Calculated properties

* an extra Ru atom in amorphous TiSi2O6, mean over cells' lowest sites: r2SCAN+rVV10 on r2SCAN geometries (remark: not checked against measurements; a learned potential made the glass) transition level above valence band (+3/+2) 0.82 eV, transition level above valence band (0/-1) 3.73 eV
* rhombohedral lanthanum aluminum oxide [No. 167], gold atom occupying a lanthanum lattice site: G0W0@r2SCAN + r2SCAN relaxation energies (remark: spin-orbit coupling matters here, and is left out; less sure for a partly filled d or f shell; r2SCAN misplaces the host's 4f levels; a charge may not be stable; an unsure finite-size correction; the host's gap may be too narrow; not converged with the cell's size; not checked against measurements) transition level above valence band (-3/-4) 5.51 eV
* 4H-carborundum, carbon vacancy neighboring a germanium atom occupying a silicon lattice site, ground-state configuration in each charge state: DD-r2SCAN (remark: not checked against measurements) transition level above valence band (+1/0) 1.95 eV, pressure coefficient of the transition level's height above the valence band (+1/0) -3 meV/GPa, pressure coefficient of the transition level's depth below the conduction band (+1/0) 6 meV/GPa
* S-site Sc in free-standing 2H-MoS2 single layer: rev-vdW-DF2 (remark: such values missed their lab check) transition level above valence band (+1/0) 0.21 eV, transition level below conduction band (+1/0) 1.51 eV, transition level relative to the vacuum level (+1/0) -5.95 eV, transition level above valence band (0/-1) 1.35 eV, transition level below conduction band (0/-1) 0.38 eV, transition level relative to the vacuum level (0/-1) -4.81 eV
* α-Al2O3 [R-3c], interstitial N, net spin 1 μB at charge +2 and 2 μB at charge +1: HSE06 (remark: the same atoms are lower as another defect) transition level above valence band (+2/+1) 2.17 eV, transition level below conduction band (+2/+1) 5.95 eV
* cubic MgZn3Se4 [No. 215], phosphorus atom occupying a zinc lattice site, ordered phase of the alloy: r2SCAN with HSE06 band edges (remark: the host's gap may be too narrow) transition level above valence band (+1/0) 1.61 eV, transition level below conduction band (+1/0) 1.02 eV, transition level above valence band (0/-1) 2.15 eV, transition level below conduction band (0/-1) 0.49 eV
* LiNbO3-type lithium metatantalate, niobium atom occupying a lithium lattice site: HSE06 (remark: less sure for a partly filled d or f shell; a charge may not be stable; the host's gap is unsure) transition level above valence band (+3/+2) 4.27 eV, transition level below conduction band (+3/+2) 1.15 eV, transition level above valence band (+2/+1) 4.43 eV, transition level below conduction band (+2/+1) 0.99 eV, transition level above valence band (+1/0) 4.59 eV, transition level below conduction band (+1/0) 0.84 eV
* tetragonal zirconium orthosilicate (ZrSiO4) [No. 141], interstitial chlorine atom: r2SCAN with HSE06 band edges (remark: a lower state may be missing; an unsure finite-size correction; the host's gap may be too narrow) transition level above valence band (+4/+3) 0.55 eV, transition level below conduction band (+4/+3) 5.90 eV, transition level above valence band (+3/+1) 1.55 eV, transition level below conduction band (+3/+1) 4.90 eV
* Si-rich a-SiN:H (13% H) containing one added Co atom, energetically preferred site of each cell, arithmetic mean over cells: r2SCAN (remark: not checked against measurements; the glass is a bond-switching model) transition level above valence band (+1/-1) 1.02 eV
* tetragonal perovskite lead titanium oxide, cerium atom occupying a lead lattice site: HSE06 (remark: less sure for a partly filled d or f shell; the host's gap is unsure; not checked against measurements) transition level above valence band (+2/+1) 0.86 eV, transition level below conduction band (+2/+1) 2.26 eV
* zinc-blende boron nitride, nitrogen-on-boron antisite, M_tot = 0 μ_B at q = +2, M_tot = 1 μ_B at q = +1: HSE06 transition level above valence band (+2/+1) 1.46 eV, transition level below conduction band (+2/+1) 4.33 eV
* α-trisilicon tetranitride, magnesium atom occupying a silicon lattice site, Wyckoff position 6c, coordinated by 4 N at an average distance of 1.73 Å: HSE06 (remark: the host's gap may be too narrow) transition level above valence band (0/-1) 0.71 eV, transition level below conduction band (0/-1) 5.42 eV
* hexagonal gallium(III) nitride, gallium vacancy neighboring a germanium atom occupying a gallium lattice site, M_tot = 3 μ_B at q = +1, M_tot = 2 μ_B at q = 0: r2SCAN (remark: the spin is unsure; this method missed its lab check) transition level above valence band (+1/0) 0.44 eV, transition level below conduction band (+1/0) 1.92 eV
* ferroelectric orthorhombic hafnium dioxide, interstitial hydrogen atom neighboring a titanium atom occupying a hafnium lattice site, ground-state configuration in each charge state: HSE06 (remark: not checked against measurements) transition level above valence band (0/-2) 4.33 eV, pressure coefficient of the transition level's height above the valence band (0/-2) 10 meV/GPa, pressure coefficient of the transition level's depth below the conduction band (0/-2) -1 meV/GPa
* La interstitial in a-Y2Si2O7, energetically preferred site of each cell, arithmetic mean over cells: PBEsol on r2SCAN geometries (remark: not checked against measurements; a learned potential made the glass) transition level above valence band (+3/+1) 2.86 eV
* rutile stannic oxide, arsenic atom occupying an oxygen lattice site: DD-RSH-CAM (remark: the host's gap may be too wide; this method missed its lab check) transition level above valence band (+5/+3) 2.89 eV
* cubic scandium(III) oxide, ruthenium atom occupying a scandium lattice site, substitutional site 8a, coordination number 6 with O ligands, mean bond length at the site 2.12 Å: HSE06 (remark: less sure for a partly filled d or f shell; a charge may not be stable; the host's gap may be too narrow) transition level above valence band (-1/-3) 5.48 eV, transition level below conduction band (-1/-3) 0.24 eV
* interstitial Mo solute atom in hydrogen-containing amorphous silicon nitride (SiN:H, 20% H), energetically preferred site of each cell, arithmetic mean over cells: r2SCAN (remark: not checked against measurements; the glass is a bond-switching model; the guest binds to a flaw of the glass in some cells) transition level above valence band (+3/+1) 0.47 eV
* monoclinic tetraboron carbide (B4C) [No. 8], interstitial palladium atom: DD-RSH-CAM (remark: a lower state may be missing; less sure for a partly filled d or f shell; a charge may not be stable; this method missed its lab check) transition level above valence band (+2/+1) 0.22 eV, transition level below conduction band (+2/+1) 3.79 eV
* rutile titania, iron atom occupying a titanium lattice site, M_tot = 4 μ_B at q = 0, M_tot = 5 μ_B at q = -1: HSE06 (remark: depends on the cell's size) transition level above valence band (0/-1) 0.62 eV, transition level below conduction band (0/-1) 2.80 eV
* HfSiO4 [I41/amd], La on Hf's site next to Si on Hf's site, in its lowest form at each charge: DD-r2SCAN (remark: not checked against measurements) transition level above valence band (-1/-2) 6.32 eV, pressure coefficient of the transition level's height above the valence band (-1/-2) 77 meV/GPa, pressure coefficient of the transition level's depth below the conduction band (-1/-2) -52 meV/GPa
* galena (lead sulphide), interstitial arsenic atom: HSE06 (remark: a lower state may be missing; the guest may have taken a host atom's site; spin-orbit coupling matters here, and is left out; this method missed its lab check) transition level above valence band (+3/+1) 0.36 eV, transition level below conduction band (+3/+1) 0.45 eV
* Sb_Hf defect in a free-standing 1T-HfS2 monolayer: rev-vdW-DF2 (remark: such values missed their lab check) transition level above valence band (+1/0) 0.09 eV, transition level below conduction band (+1/0) 1.13 eV, transition level relative to the vacuum level (+1/0) -6.43 eV, transition level above valence band (0/-1) 0.36 eV, transition level below conduction band (0/-1) 0.86 eV, transition level relative to the vacuum level (0/-1) -6.16 eV
* Mo interstitial in a-GeS2, energetically preferred site of each cell, arithmetic mean over cells: DD-PBE0 on r2SCAN geometries (remark: not checked against measurements; a learned potential made the glass; the guest binds to a flaw of the glass in some cells) transition level above valence band (+1/0) 1.08 eV
* monoclinic ZrO2 [P21/c], Sn on Zr's site, net spin 1 μB at charge -1 and 0 μB at charge -2: HSE06 (remark: one charge is never the lowest (negative U)) transition level above valence band (-1/-2) 4.11 eV, transition level below conduction band (-1/-2) 1.18 eV
* rutile germanium oxide [No. 136], barium atom occupying a germanium lattice site: DD-RSH-CAM (remark: the host's gap may be too wide) transition level above valence band (0/-1) 2.32 eV, transition level below conduction band (0/-1) 2.87 eV, transition level above valence band (-1/-2) 2.88 eV, transition level below conduction band (-1/-2) 2.31 eV
* extra Sc atom in amorphous hydrogenated SiC (SiC:H) containing 42% H, energetically preferred site of each cell, arithmetic mean over cells: HSE06 on r2SCAN geometries (remark: not checked against measurements; the glass is a bond-switching model; charge or spin leaves the guest in some cells; a charge between them is left out, as it didn't stay on the guest) transition level above valence band (+3/+1) 0.00 eV
* periclase (magnesia), scandium atom occupying a magnesium lattice site neighboring a fluorine atom occupying an oxygen lattice site, ground-state configuration in each charge state: DD-r2SCAN (remark: the pair may not be bound; not checked against measurements) transition level above valence band (+2/+1) 6.59 eV, pressure coefficient of the transition level's height above the valence band (+2/+1) -1 meV/GPa, pressure coefficient of the transition level's depth below the conduction band (+2/+1) 65 meV/GPa
* GaAlSb2 [P-4m2], interstitial C, an ordered alloy: DD-RSH-CAM (remark: a lower state may be missing; spin-orbit coupling matters here, and is left out; a charge may not be stable; this method missed its lab check) transition level above valence band (0/-1) 0.79 eV, transition level below conduction band (0/-1) 0.37 eV
* cubic calcium difluoride, selenium atom occupying a fluorine lattice site: r2SCAN with HSE06 band edges (remark: an unsure finite-size correction; the carriers may be the host's own; a charge may not be stable; the host's gap may be too narrow; this method missed its lab check) transition level above valence band (+5/+3) 1.38 eV, transition level below conduction band (+5/+3) 8.06 eV
* hexagonal La2O3 [P-3m1], N on O's site, net spin 0 μB at charge +5 and 1 μB at charge +4: HSE06 (remark: an unsure charge correction) transition level above valence band (+5/+4) 1.06 eV, transition level below conduction band (+5/+4) 4.17 eV
* an adatom of In on free-standing monolayer 1T-PtS2: rev-vdW-DF2 (remark: depends on the cell's size; such values missed their lab check) transition level above valence band (0/-1) 2.08 eV, transition level below conduction band (0/-1) -0.32 eV, transition level relative to the vacuum level (0/-1) -4.48 eV